Computed values

rev-vdW-DF2 predicts that the surface reaction SiH2F2_ads → SiH2F_ads + F_ads on single-crystal Mo(110) (remark: it probably has a faster way to split) has a fluorine-silicon distance in the activated complex (bond being broken) of 2.37 Å, a TS imaginary mode frequency with a frozen slab (absolute value) of 192 cm⁻¹, a Bader charge on the adsorbate in the transition state (net) of -1.05 e and a ZPE correction to the forward barrier of -0.03 eV.

DFT-r2SCAN gives a Ga atom (neighbours O at 1.81, 1.81 and 1.86 Å; nearest metal Ga at 2.72 Å; 1.59 Å from the defect) at an O vacancy (charge +1; the missing O was bonded to 3 Ga; nearest metals Ga at 1.6 Å, Ga at 1.7 Å, Ga at 2.6 Å, Ga at 3.3 Å and Ga at 3.4 Å) in amorphous Ga-Zn-O with Ga:Zn = 5:1 (remark: not checked against measurements; a learned potential made the glass; the structure isn't a minimum in HSE06; this method's Ga and In couplings were 30 to 70% too small in two measured radicals; the isotropic part lacks core polarization; this form is never the stable one in HSE06) a ⁶⁹Ga isotropic hyperfine coupling constant of 696 MHz, a ⁶⁹Ga principal hyperfine coupling (smallest in magnitude) of 636 MHz, a ⁶⁹Ga hyperfine principal value (intermediate in magnitude) of 640 MHz and a ⁶⁹Ga hyperfine principal value (largest in magnitude) of 812 MHz.

RPBE on r²SCAN geometries gives vacancy-assisted Ru migration in tetragonal Ti2CN (I41/amd) (atomically ordered alloy, impurity substituting for titanium and paired with a vacant titanium site) (remark: the same calculation in r2SCAN missed its lab check) an activation energy of diffusion at a fixed vacancy concentration of 3.53 eV.

DFT-r2SCAN gives an In atom (with a share of the trapped electrons; neighbours O at 2.09, 2.27 and 2.37 Å; nearest metal Zn at 2.74 Å; 2.63 Å from the defect) at interstitial H (charge -1; as a hydroxyl; nearest metals Zn at 2.5 Å, Zn at 2.5 Å, In at 2.6 Å, In at 2.9 Å and In at 3.0 Å) in amorphous In-Ga-Zn oxide (In:Ga:Zn = 4:2:3) (remark: a learned potential made the glass; it may ionize in a larger cell; metals trap two of the electrons, and in HSE06 such forms are almost never as stable as charge +1) a number of s electrons gained within the atom's sphere on introducing the defect of 0.25.

DFT-r2SCAN gives bulk GaN (P63mc) in which germanium occupies 2.78% of the nitrogen positions (impurity density 1.2×10²¹ cm⁻³) (periodic dopants in charge state q = 0, undoped lattice parameters from r2SCAN, w/o SOC) (remark: not checked against measurements; the valence band edge is ill-defined) a calculated mean energy of the lowest majority-spin impurity band in the gap (above the valence band edge) of 0.48 eV, a calculated bottom of the lowest majority-spin impurity band in the gap (above the valence band edge) of 0.25 eV, a calculated top of the lowest majority-spin impurity band in the gap (above the valence band edge) of 0.67 eV, a filling of the lowest majority-spin dopant-induced band inside the gap of 100 %, a share on Ge of the lowest majority-spin impurity band in the gap of 30 % and a share on Ge's neighbors of the lowest majority-spin impurity band in the gap of 26 %.

DFT (LDA) gives wurtzite Al0.67Sc0.33N doped with 16.7% Ga on the cation sites ((0001) film, +2% epitaxial strain, one Al24Sc16Ga8N48 SQS supercell) (remark: the same calculation in r2SCAN+rVV10 missed its lab check) a piezoelectric coupling coefficient kt^2 of 34.6 %.

HSE06-D3(BJ)//r²SCAN+rVV10 gives the reaction C3H9OSi* + H* → C3H10OSi at a full inhibitor layer of hexamethyldisilazane (bound by SiMe3(NHSiMe3) + H* → SiC3H9* + SiC3H11N; 2.7 per nm²) on OH-terminated amorphous Al2O3 (7.2 OH nm⁻²) (1.11 nm² supercell) (remark: r2SCAN+rVV10 missed its lab check on layers' densities and losses; one patch of a glass that a learned potential made; the slab has a lower form) a kinetic barrier of 0.49 eV, a reaction energy ΔE, products in the adsorbed state of 0.35 eV, a reaction energy including product desorption of 1.53 eV and a by-product desorption energy of 1.18 eV.

rev-vdW-DF2 predicts that the band of the antisymmetric Hf-O stretch of O bonded to four Hf (mixed with the skeletal bend at Hf bonded to two Cl and three O; skeletal bend at Hf bonded to six O; one mode per cell) at the reacting site before the step (O)2HfCl2* + H2O → (O)2HfCl(OH)* + HCl (earlier: HfCl4 binds at O-H and loses Cl as HCl, then the grafted group loses Cl as HCl to another O-H) on hydroxylated monoclinic HfO2(-111), with 2.3 terminal OH and 2.3 bridging OH per nm² (1.3 nm² cell) (remark: such values missed their lab check in r2SCAN+rVV10; less sure, as it couples to atoms that were held) has a wave number (harmonic) of 544 cm⁻¹.